First-principles data

Crystal  Method  Remark  Result
Ru adatom on Cu(110)  transition-state theory on PBEsol with r2SCAN+rVV10's prefactor  the same calculation in r2SCAN+rVV10 missed its lab check on barriers; the adatom is metastable, as it's lower once it enters or rearranges the surface  k_hop per path along the easiest direction (T = 25 °C) 110000 s⁻¹; k_hop per path along the easiest direction (T = 100 °C) 3.3e+06 s⁻¹; k_hop per path along the easiest direction (T = 250 °C) 1.6e+08 s⁻¹; k_hop per path along the easiest direction (T = 400 °C) 1.4e+09 s⁻¹
W monomer on a monolayer of Ag strained pseudomorphically to Ru(0001)  transition-state theory on r2SCAN+rVV10  not checked against measurements; the adatom is metastable, as it's lower once it enters or rearranges the surface; the added element's arrangement is assumed; only a scale, as the barrier is under 3 kT  k_hop per path along the easiest direction (T = 25 °C) 3.9e+11 s⁻¹; k_hop per path along the easiest direction (T = 100 °C) 4.7e+11 s⁻¹; k_hop per path along the easiest direction (T = 250 °C) 5.9e+11 s⁻¹; k_hop per path along the easiest direction (T = 400 °C) 6.7e+11 s⁻¹
Cu monomer on a monolayer of Ag strained pseudomorphically to Mo(110)  transition-state theory on r2SCAN+rVV10  not checked against measurements; the clean slab's structure differs between functionals; the added element's arrangement is assumed  k_hop per path along the easiest direction (T = 25 °C) 3.6e+07 s⁻¹; k_hop per path along the easiest direction (T = 100 °C) 3.3e+08 s⁻¹; k_hop per path along the easiest direction (T = 250 °C) 4.2e+09 s⁻¹; k_hop per path along the easiest direction (T = 400 °C) 1.7e+10 s⁻¹
single Cu adatom on Ta(110) with In in a quarter of its top layer  transition-state theory on PBEsol with r2SCAN+rVV10's prefactor  not checked against measurements; the added element's arrangement is assumed  k_hop per path along the easiest direction (T = 25 °C) 0.20 s⁻¹; k_hop per path along the easiest direction (T = 100 °C) 82 s⁻¹; k_hop per path along the easiest direction (T = 250 °C) 81000 s⁻¹; k_hop per path along the easiest direction (T = 400 °C) 3.7e+06 s⁻¹
Mo adatom on pseudomorphic 2 ML Ru/Rh(111)  transition-state theory on RPBE with PBEsol's prefactor  not checked against measurements; the added element's arrangement is assumed  k_hop per path along the easiest direction (T = 25 °C) 950 s⁻¹; k_hop per path along the easiest direction (T = 100 °C) 77000 s⁻¹; k_hop per path along the easiest direction (T = 250 °C) 1.2e+07 s⁻¹; k_hop per path along the easiest direction (T = 400 °C) 1.9e+08 s⁻¹
Mo monomer on a monolayer of Rh strained pseudomorphically to Ir(111)  transition-state theory on RPBE with r2SCAN+rVV10's prefactor  not checked against measurements; the added element's arrangement is assumed  k_hop per path along the easiest direction (T = 25 °C) 37000 s⁻¹; k_hop per path along the easiest direction (T = 100 °C) 1.5e+06 s⁻¹; k_hop per path along the easiest direction (T = 250 °C) 9.8e+07 s⁻¹; k_hop per path along the easiest direction (T = 400 °C) 1e+09 s⁻¹
lone Ni adatom on an octahedrally coordinated (1T) HfS2 monolayer  transition-state theory on rev-vdW-DF2 with r2SCAN+rVV10's prefactor  the same calculation in r2SCAN+rVV10 missed its lab check on barriers  k_hop per path along the easiest direction (T = 25 °C) 0.00048 s⁻¹; k_hop per path along the easiest direction (T = 100 °C) 0.77 s⁻¹; k_hop per path along the easiest direction (T = 250 °C) 3400 s⁻¹; k_hop per path along the easiest direction (T = 400 °C) 360000 s⁻¹
Pd adatom on Co(0001)  transition-state theory on RPBE  the same calculation in r2SCAN+rVV10 missed its lab check on barriers  k_hop per path along the easiest direction (T = 25 °C) 3.2e+10 s⁻¹; k_hop per path along the easiest direction (T = 100 °C) 7.1e+10 s⁻¹
one adsorbed platinum atom on the (110) surface of Pt  transition-state theory on r2SCAN+rVV10 with PBEsol's prefactor  this method missed its lab check on barriers; the slab's magnetism may be an artefact  k_hop per path along the easiest direction (T = 25 °C) 2.4e-06 s⁻¹; k_hop per path along the easiest direction (T = 100 °C) 0.0098 s⁻¹; k_hop per path along the easiest direction (T = 250 °C) 130 s⁻¹; k_hop per path along the easiest direction (T = 400 °C) 24000 s⁻¹
one adsorbed titanium atom on the (0001) surface of Ti  transition-state theory on PBEsol  the same calculation in r2SCAN+rVV10 missed its lab check on barriers; the program warned about an electronic state; only a scale, as the barrier is under 3 kT  k_hop per path along the easiest direction (T = 250 °C) 1.2e+11 s⁻¹; k_hop per path along the easiest direction (T = 400 °C) 2e+11 s⁻¹
single Mo adatom on W(110) with Ta in a quarter of its top layer  transition-state theory on r2SCAN+rVV10  not checked against measurements; the added element's arrangement is assumed  k_hop per path along the easiest direction (T = 25 °C) 7.6e-12 s⁻¹; k_hop per path along the easiest direction (T = 100 °C) 4.1e-07 s⁻¹; k_hop per path along the easiest direction (T = 250 °C) 0.10 s⁻¹; k_hop per path along the easiest direction (T = 400 °C) 100 s⁻¹
Ta adatom on Ni(111)  transition-state theory on r2SCAN+rVV10 with RPBE's prefactor  this method missed its lab check on barriers  k_hop per path along the easiest direction (T = 25 °C) 1.3e+10 s⁻¹; k_hop per path along the easiest direction (T = 100 °C) 3.7e+10 s⁻¹